Computed values

## Ru3AuAl4 (Pmmm)
r2SCAN meta-GGA results
shear modulus G: 118 GPa
Young modulus: 297 GPa

## trigonal RuIr2Si2 (P-3m1, trigonal)
r2SCAN meta-GGA results
shear modulus G: 109 GPa
Young modulus: 285 GPa

## BaZnGa3 (I4mm)
r2SCAN meta-GGA results
shear modulus G: 32 GPa
Young modulus: 80 GPa

## orthorhombic Gd2CoSn6 (Cmmm, orthorhombic)
r2SCAN meta-GGA results
shear modulus G: 43 GPa
Young modulus: 107 GPa

## B2 TmCd
r2SCAN meta-GGA results
shear modulus G: 33 GPa
Young modulus: 84 GPa

## La5GaSn2 (I4/mcm)
r2SCAN meta-GGA results
shear modulus G: 19 GPa
Young modulus: 50 GPa

## GdInO3 (P63/mmc)
r2SCAN meta-GGA results
shear modulus G: 61 GPa
Young modulus: 162 GPa

## orthorhombic SrNd2BeO5 (Pna21, orthorhombic)
r2SCAN meta-GGA results
shear modulus G: 78 GPa
Young modulus: 200 GPa

## spinel CuCr2Te4
r2SCAN meta-GGA results
shear modulus G: 23 GPa
Young modulus: 61 GPa

## LiPdIn2 (Fm-3m)
r2SCAN meta-GGA results
shear modulus G: 32 GPa
Young modulus: 85 GPa

## monoclinic Mg3UN4 (P2/c, monoclinic)
r2SCAN meta-GGA results
shear modulus G: 76 GPa
Young modulus: 195 GPa

## orthorhombic Ca2Pd4Al3 (Cmce, orthorhombic)
r2SCAN meta-GGA results
shear modulus G: 34 GPa
Young modulus: 92 GPa

## monoclinic Sc4Te4Se (C2/m, monoclinic)
r2SCAN meta-GGA results
shear modulus G: 36 GPa
Young modulus: 87 GPa

## tetragonal ScAl2Ge (I4/mmm, tetragonal)
r2SCAN meta-GGA results
shear modulus G: 71 GPa
Young modulus: 169 GPa

## monoclinic Hf5TaN6 (C2/m, monoclinic)
r2SCAN meta-GGA results
shear modulus G: 155 GPa
Young modulus: 394 GPa

## La2Ga2Ge (Cmcm)
r2SCAN meta-GGA results
shear modulus G: 46 GPa
Young modulus: 113 GPa

## orthorhombic NdCoAl4 (Pmma, orthorhombic)
r2SCAN meta-GGA results
shear modulus G: 71 GPa
Young modulus: 172 GPa

## YbSn (P4/mmm)
r2SCAN+rVV10 results
shear modulus G: 32 GPa
Young modulus: 80 GPa

## rhombohedral La3Zr5N8 (R-3m, rhombohedral)
r2SCAN meta-GGA results
shear modulus G: 121 GPa
Young modulus: 302 GPa

## monoclinic BaMn2Si2O7 (C2/c, monoclinic)
r2SCAN+U results
shear modulus G: 33 GPa
Young modulus: 85 GPa

## Ir3Zn (R-3m)
r2SCAN meta-GGA results
shear modulus G: 130 GPa
Young modulus: 340 GPa

## alpha-silicon nitride
r2SCAN+rVV10 results
shear modulus G: 144 GPa
Young modulus: 360 GPa
experiment: Young's modulus 310 GPa (α, ceramic); Si3N4 (β, P63/m): shear modulus 122 GPa

## orthorhombic dinickel silicide
DFT-LDA results
shear modulus G: 73 GPa
Young modulus: 199 GPa
experiment: Young's modulus 160.88 GPa

## NbNi2Al5 (I4/mmm)
r2SCAN meta-GGA results
shear modulus G: 98 GPa
Young modulus: 240 GPa